Computed values

α-cristobalite SiO2(101) with 4.9 single silanols per nm², gain peak (mostly the symmetric C-H stretch of CH3 bonded to C) in the infrared difference spectrum (after less before, reacting groups only, field normal to the surface, 20 cm-1 line width) of the step O-H* + Hf(OiPr)4 → O-Hf(OiPr)3* + iPrOH, 1.6 nm² cell | r2SCAN+rVV10 (remark: such values missed their lab check in r2SCAN+rVV10; the product may have lower forms) | harmonic vibrational frequency 3014 cm^-1
rhombohedral LaAlO3 (R-3c), Si on Al's site next to a vacancy of Al, charge -2, C1 symmetry, local vibrational mode: the only one | PBEsol at r2SCAN's lattice (remark: its lab check passed, but had no case like this; may lie within the host's longitudinal optical band) | harmonic frequency 773 cm^-1